Calculations on a Zn atom (bonded to 4 O; 3.82 Å from the defect) at an O vacancy (charge 0; the missing O was bonded to 1 In and 3 Zn; nearest metals Zn at 1.8 Å, Zn at 1.9 Å, In at 2.2 Å, Zn at 2.8 Å and Zn at 3.4 Å) in amorphous InZnO_x (In/Zn = 1/3) with r²SCAN (remark: such values missed their lab check; a learned potential made the glass) yield a quadrupole coupling C_Q of ⁶⁷Zn of 21.8 MHz and a field-gradient asymmetry η of 0.25.
Calculations on a Zn atom (bonded to 4 O; 2.51 Å from the defect) at interstitial H (charge +1; as a hydroxyl; nearest metals Ga at 2.3 Å, Zn at 2.5 Å, Zn at 2.5 Å, Ga at 2.9 Å and Ga at 3.1 Å) in amorphous GaZnO_x (Ga/Zn = 2/1) with r²SCAN (remark: such values missed their lab check; a learned potential made the glass) yield a quadrupole coupling C_Q of ⁶⁷Zn of 15.6 MHz and a field-gradient asymmetry η of 0.73.
With r²SCAN, we obtain for a Zn atom (neighbours O at 1.89, 2.00 and 2.00 Å; H at 1.66 Å; nearest metal Zn at 2.79 Å; 1.66 Å from the defect) at two interstitial H from a split H2 (charge 0; as one H on metal and a hydroxyl; the metals nearest to either H are Zn at 1.7 Å, Zn at 1.7 Å, Zn at 2.3 Å, Ga at 2.4 Å and Ga at 2.6 Å) in amorphous InGaZnO4 with a low mass density of 5.53 g cm⁻³ (remark: such values missed their lab check; a learned potential made the glass) a quadrupole coupling C_Q of ⁶⁷Zn of -13.0 MHz and a field-gradient asymmetry η of 0.39.
With LAK on r²SCAN geometries, we obtain for a Zn atom (bonded to 4 O; 3.51 Å from the defect) at an O vacancy holding one H (charge +1; as H on metal; the missing O was bonded to 1 Ga and 3 Zn; nearest metals Zn at 1.8 Å, Zn at 1.9 Å, Zn at 2.8 Å, Ga at 3.0 Å and Zn at 3.2 Å) in amorphous GaZnO_x (Ga/Zn = 1/2) (remark: such values missed their lab check; a learned potential made the glass; includes a lasting rearrangement of the glass) a quadrupole coupling C_Q of ⁶⁷Zn of -39.5 MHz.
Calculations on a Zn atom (bonded to 4 O; 3.64 Å from the defect) at an O vacancy (charge 0; the missing O was bonded to 1 In, 1 Ga and 2 Zn; nearest metals Ga at 1.4 Å, Zn at 1.6 Å, Zn at 1.7 Å, In at 2.7 Å and Zn at 3.3 Å) in amorphous In-Ga-Zn oxide (In:Ga:Zn = 5:1:6) with LAK on r²SCAN geometries (remark: such values missed their lab check; a learned potential made the glass) yield a quadrupole coupling C_Q of ⁶⁷Zn of 27.9 MHz.
Calculations on a Zn atom (bonded to 5 O; 3.51 Å from the defect) at an O vacancy (charge 0; the missing O was bonded to 2 In and 1 Zn; nearest metals In at 1.7 Å, In at 2.2 Å, Zn at 2.4 Å, In at 3.0 Å and In at 3.1 Å) in amorphous In-Ga-Zn-O (In:Ga:Zn = 2:1:3) with HSE06 on r²SCAN geometries (remark: such values missed their lab check; a learned potential made the glass) yield a quadrupole coupling C_Q of ⁶⁷Zn of 7.4 MHz.
With r²SCAN, we obtain for a Zn atom (bonded to 4 O; 3.95 Å from the defect) at an O vacancy with one H 4.2 Å away (charge -1; as H on metal; the missing O was bonded to 2 In and 2 Zn; the metals nearest to the vacant site are In at 1.6 Å, Zn at 2.0 Å, Zn at 2.5 Å, In at 3.1 Å and Zn at 3.3 Å) in amorphous InZnO_x (In/Zn = 1/2) (remark: such values missed their lab check; a learned potential made the glass; it may ionize in a larger cell; metals trap two of the electrons, and in HSE06 such forms are almost never as stable as charge +1) a quadrupole coupling C_Q of ⁶⁷Zn of 19.6 MHz and a field-gradient asymmetry η of 0.77.
With LAK on r²SCAN geometries, we obtain for a Zn atom (bonded to 3 O and 1 H; to 4 O without the defect; 1.73 Å from the defect) at an O vacancy holding two H (charge +2; as one H on metal and a hydroxyl; the missing O was bonded to 1 Ga and 3 Zn; nearest metals Ga at 1.7 Å, Zn at 2.1 Å, Zn at 2.1 Å, Zn at 2.3 Å and Zn at 3.4 Å) in amorphous Ga-Zn oxide (Ga:Zn = 1:5) (remark: such values missed their lab check; a learned potential made the glass) a quadrupole coupling C_Q of ⁶⁷Zn of -18.0 MHz.
Calculations on a Zn atom (bonded to 4 O; 3.48 Å from the defect) at an O vacancy with one H 3.6 Å away (charge -1; as H on metal; the missing O was bonded to 3 In and 1 Ga; the metals nearest to the vacant site are Zn at 1.5 Å, Ga at 1.6 Å, In at 2.5 Å, Zn at 2.8 Å and Zn at 3.5 Å) in amorphous In-Ga-Zn-O (In:Ga:Zn = 3:1:2) with HSE06 on r²SCAN geometries (remark: such values missed their lab check; a learned potential made the glass; it may ionize in a larger cell; metals trap two of the electrons, and in HSE06 such forms are almost never as stable as charge +1) yield a quadrupole coupling C_Q of ⁶⁷Zn of 17.2 MHz.
Calculations on a Zn atom (bonded to 5 O at 1.98 to 2.18 Å) in amorphous Ga-Zn oxide (Ga:Zn = 1:1) (defect-free, quenched sample 6) with r²SCAN with semicore states (remark: such values missed their lab check; a learned potential made the glass; the sign means little, as η is near 1) yield a quadrupole coupling C_Q of ⁶⁷Zn of -20.9 MHz.
With HSE06 on r²SCAN geometries, we obtain for a Zn atom (bonded to 4 O; to 3 O without the defect; 3.52 Å from the defect) at interstitial H (charge -1; as a hydroxyl; nearest metals Zn at 2.4 Å, Zn at 2.5 Å, Zn at 2.6 Å, Zn at 2.8 Å and In at 3.3 Å) in amorphous InZnO_x (In/Zn = 1/1) (remark: such values missed their lab check; a learned potential made the glass; it may ionize in a larger cell; metals trap two of the electrons, and in HSE06 such forms are almost never as stable as charge +1) a quadrupole coupling C_Q of ⁶⁷Zn of 35.6 MHz.
With LAK on r²SCAN geometries, we obtain for a Zn atom (bonded to 4 O; 3.81 Å from the defect) at an O vacancy (charge +2; the missing O was bonded to 3 In; nearest metals In at 2.3 Å, In at 2.5 Å, In at 3.0 Å, In at 3.6 Å and In at 3.7 Å) in amorphous InZnO_x (In/Zn = 5/1) (remark: such values missed their lab check; a learned potential made the glass; includes a lasting rearrangement of the glass) a quadrupole coupling C_Q of ⁶⁷Zn of -26.3 MHz.
Calculations on a Zn atom (bonded to 5 O; to 4 O without the defect; 2.48 Å from the defect) at an O vacancy with one H 2.5 Å away (charge +1; as H on metal; the missing O was bonded to 3 Ga; the metals nearest to the vacant site are Ga at 1.8 Å, Ga at 2.2 Å, Ga at 2.3 Å, Zn at 2.8 Å and Ga at 3.1 Å) in amorphous In-Ga-Zn oxide (In:Ga:Zn = 1:4:1) with r²SCAN (remark: such values missed their lab check; a learned potential made the glass; the sign means little, as η is near 1) yield a quadrupole coupling C_Q of ⁶⁷Zn of 6.6 MHz and a field-gradient asymmetry η of 0.93.
Calculations on a Zn atom (bonded to 4 O at 1.89 to 2.06 Å) in amorphous InZnO_x (In/Zn = 1/5) (melt-quench model no. 3, without defects) with LAK on r²SCAN geometries (remark: such values missed their lab check; a learned potential made the glass) yield a quadrupole coupling C_Q of ⁶⁷Zn of -21.3 MHz.
Calculations on a Zn atom (bonded to 4 O; 3.72 Å from the defect) at an O vacancy holding two H (charge +2; as one H on metal and a hydroxyl; the missing O was bonded to 1 In, 1 Ga and 1 Zn; nearest metals Zn at 1.9 Å, Ga at 2.1 Å, In at 2.9 Å, Ga at 3.3 Å and Ga at 3.3 Å) in amorphous In-Ga-Zn-O (In:Ga:Zn = 1:2:1) with HSE06 on r²SCAN geometries (remark: such values missed their lab check; a learned potential made the glass) yield a quadrupole coupling C_Q of ⁶⁷Zn of 44.2 MHz.
Calculations on a Zn atom (bonded to 4 O; 3.60 Å from the defect) at interstitial H (charge -1; as H on metal; nearest metals Zn at 1.7 Å, In at 2.0 Å, Zn at 2.8 Å, In at 3.3 Å and Zn at 3.4 Å) in amorphous In-Ga-Zn-O (In:Ga:Zn = 1:1:4) with r²SCAN (remark: such values missed their lab check; a learned potential made the glass; usually not the lowest form at this charge) yield a quadrupole coupling C_Q of ⁶⁷Zn of 30.4 MHz and a field-gradient asymmetry η of 0.56.